{"formula": "a-InGaZnO4 (low density, 4.75 g/cc)", "case": "In atom (bonded to 5 O at 2.05 to 2.20 Å), pristine, quenched model 5", "xc": "r²SCAN", "remark": "such values missed their lab check, which had only other elements; a learned potential made the glass", "C_Q (e²qQ/h) of ¹¹⁵In [MHz]": 225, "quadrupole asymmetry parameter η": 0.61}
{"formula": "Si(111), with one H on each top Si atom, then modified (H replaced by Br: 0.9 per nm²)", "case": "recoil ejection of Br from the surface, kick along the outward normal to the Br atom, which has 1 Br-Si bond to the surface and is outermost, 1.15 nm² cell at 0 K", "xc": "r²SCAN molecular dynamics", "remark": "not checked against measurements", "outward kinetic energy of escaped bromine (estimated, 4.775 eV recoil) [eV]": 0.20, "outward kinetic energy of escaped bromine (estimated, 5.467 eV recoil) [eV]": 1.04}
{"formula": "GaMe3 adsorbed on amorphous Si2N2O with 1.7 NH2, 3.4 OH and 3.4 NH per nm²", "case": "not dissociated, surface concentration 0.85E14 cm-2", "xc": "HSE06-D3//r²SCAN+rVV10", "remark": "not checked against measurements; one small patch, and a learned potential made the glass; the surface is metastable, as it has a lower form", "adsorption energy, negative when adsorption is favourable [eV]": -1.02}
{"formula": "a free-standing (-111) film of 6 cation layers cut from monoclinic (P21/c) HfO2", "case": "bare, doped with 1 Nb for Hf and 1 N for O per 44 Å² cell, dopants in the outermost cation layer", "xc": "LDA on r²SCAN+rVV10 geometries", "remark": "the same calculation in r2SCAN+rVV10 missed its lab check", "segregation energy from the film's middle (negative if favorable) [eV per Nb]": -0.491}
{"formula": "cubic GaAs", "case": "substitutional O on the As site (O_As), charge +1, atom: Ga with 1 O at 2.02 Å and 3 As at 2.45 to 2.51 Å, 2.0 Å from the defect", "xc": "r²SCAN", "ground-state q_Bader(Ga) [e]": 0.91, "Δq_Bader(Ga) relative to the pristine bulk [e]": 0.24}
{"formula": "an isolated pair of neutral K and Co atoms", "case": "lowest electronic state found, the interaction energy over the bare nuclei's repulsion", "xc": "scalar-relativistic r²SCAN", "remark": "not checked against measurements; r2SCAN's free Co atom has a configuration that isn't the lowest in CCSD(T)", "interatomic screening function at 2.4 Å separation": -0.000331}
{"formula": "gaseous Ti(iPr)Cl3", "case": "name: trichloro(isopropyl)titanium", "xc": "binary-encounter-Bethe (BEB) theory on Hartree-Fock orbitals with an ωB97M-V threshold", "remark": "not checked against measurements; Hartree-Fock's electronic state may differ from DFT's", "electron-impact TICS at 70 eV [Å²]": 19.6, "electron-impact TICS at 100 eV [Å²]": 19.1, "electron-impact TICS at 200 eV [Å²]": 15.1, "electron-impact TICS at 500 eV [Å²]": 8.86, "electron-impact TICS at 1000 eV [Å²]": 5.37}
{"formula": "polar orthorhombic (Pca21) ZrO2 with Si on 6.25% of the cation sites", "case": "(001) thin film under -3% biaxial strain, one quasirandom Zr30Si2O64 supercell", "xc": "r²SCAN+rVV10", "remark": "not checked against measurements", "orientationally averaged static dielectric constant, clamped cell": 23.4, "out-of-plane static dielectric constant at fixed strain": 27.4, "mean optical dielectric constant": 4.99, "clamped static relative permittivity along a (long axis)": 20.0, "strain-clamped static dielectric constant εbb": 22.8, "polar-axis (c) static dielectric constant, strain-clamped": 27.4}
{"formula": "the reactant complex of the gas-phase ligand exchange TaBr5 + SiH3N(CH3)2 → Ta(N(CH3)2)Br4 + SiH3Br", "case": "singlet", "xc": "ωB97X-D3(BJ)", "Ta–Br separation for the bond that undergoes scission in the reaction [Å]": 2.49, "Ta-Br Mayer bond order (bond broken by the reaction)": 1.08, "Si–N separation for the bond that undergoes scission in the reaction [Å]": 1.81, "Si-N Mayer bond order (bond broken by the reaction)": 0.86, "tantalum–nitrogen distance for the bond that the reaction forms [Å]": 2.43, "Ta-N Mayer bond order (bond formed by the reaction)": 0.37}
{"formula": "transition state in the aqueous cleavage of the Sn-O bond of Sn(OH)3-OSn(OH)2CH3 (a cluster model of a tin-oxo resist) by water", "case": "3 further explicit waters, in pure water, hydrolysis; at this point: Sn-O breaks", "xc": "ωB97M-V/SMD//B3LYP-D4", "Wiberg bond index of the Sn–O bond to the leaving group": 0.05, "IAO charge on the central Sn atom [e]": 1.96, "intrinsic atomic orbital (IAO) charge of the departing oxygen [e]": -0.89}
{"formula": "Si–O cleavage reaction Si(OSiH3)2(CH3)–OSiH3 + HF + H3PO4 in water (cluster model of low-k OSG)", "case": "extra explicit H2O: 3, etchant: 1 mol/L, preassociated, mechanism: associative", "xc": "ωB97M-V/C-PCM//B3LYP-D4", "remark": "this method missed its lab check", "Gibbs free energy of the reactant complex relative to the separated reactants at 25 °C [kJ/mol]": 38.8, "activation free energy ΔG‡ from the isolated reactants to TS1 at 25 °C (H transfer with formation of the Si-F bond) [kJ/mol]": 83.4, "relative Gibbs energy of intermediate 1 (adduct, 25 °C, separated reactants = 0) [kJ/mol]": 78.1, "ΔG of the second intermediate vs. separated reactants (adduct, 25 °C) [kJ/mol]": 59.4, "ΔG(TS3, Si–O cleavage) vs. separated reactants at 25 °C [kJ/mol]": 61.3, "product-complex free energy at 25 °C, referenced to the free reactants [kJ/mol]": 28.4}
{"formula": "4H-SiC", "sg": "P63mc", "case": "interstitial Fe, 4H polytype, charge +1, spin 3/2, about C3v symmetry, nucleus: Si with 4 C at 1.86 to 1.94 Å and 1 Fe at 2.48 Å, 2.48 Å from the atom with the most spin, mean of 3 alike", "xc": "HSE", "remark": "the isotropic part lacks core polarization", "²⁹Si HFC Axx (principal value of smallest magnitude) [MHz]": -3.31, "²⁹Si A-tensor principal component of second-largest magnitude [MHz]": -4.78, "²⁹Si A-tensor eigenvalue of greatest magnitude [MHz]": -6.07}
{"formula": "Cu(111) (clean surface)", "case": "reaction HfCl4 → HfCl3* + Cl* at a full inhibitor layer of (dimethylamino)dimethyl(octyl)silane (bound by SiMe2(nOct)(NMe2) → SiC12H28N* + ½ H2; 1.3 per nm²), at a gas pressure of 10 Pa, in a 1.48 nm² simulation cell", "xc": "transition-state theory on rev-vdW-DF2//r²SCAN+rVV10", "remark": "not checked against measurements; from a constrained structure, not a true saddle; the inhibitors move aside, over an unknown barrier; the product can fall back, so it assumes a further step that takes 1 s; the top may be a constrained point on the way into the layer; with estimated vibrations", "log10 of the net turnover frequency in s⁻¹ at 150 °C, neglecting competing reactions": -7.7, "log10 of the net turnover frequency in s⁻¹ at 250 °C, neglecting competing reactions": -8.5, "log10 of the net turnover frequency in s⁻¹ at 350 °C, neglecting competing reactions": -9.1}
{"formula": "self-trapped holes (a peroxide at charge +2) in amorphous In-Ga-Zn oxide (In:Ga:Zn = 2:1:1)", "case": "on atoms within a few Å of an O site at the top of the valence band, originally bonded to Ga at 1.94 Å, Zn at 1.95 Å, In at 2.06 Å, Fermi level at the conduction band minimum, against the perfect film", "xc": "HSE", "remark": "a learned potential made the glass; not checked against measurements, and a related check on crystals missed; a single hole may be bound too weakly; one site in one model", "formation energy at charge +1 [eV]": 1.80}
{"formula": "interstitial H near the interface of Al2O3 on GaN(0001)", "case": "2.0 Å into the amorphous Al2O3 from interface 2, the N face, (000-1), of GaN against Al2O3, bonded to 1 O at charge +1, bonded to 2 Al at charge -1", "xc": "HSE", "remark": "one site in one model", "net magnetic moment (spin only) in charge state 0 [μB]": 1, "q_IAO(H), charge state 0 [e]": 0.04, "maximum Hirshfeld spin moment on a single atom (H), charge state 0 [μB]": 0.51}
{"formula": "yttrium aluminum nitride (YAl₃N₄)", "sg": "No. 8", "case": "substitutional Mn impurity at the Y site, chemically ordered alloy", "xc": "r²SCAN with HSE06 band edges", "remark": "this method missed its lab check on levels", "ZPL (e⁻ capture at q = +1) [eV]": 1.94, "relaxation energy for electron capture in charge state +1 [eV]": 0.87, "mean phonon energy ħω for electron capture at q = +1 [meV]": 75, "lower bound on the Huang–Rhys factor S for electron capture in charge state +1": 11.6, "classical activation energy for non-radiative electron capture by a centre of charge +1 [eV]": 0.33, "emission bandwidth at 300 K for electron capture by a center of charge +1 [eV]": 0.64}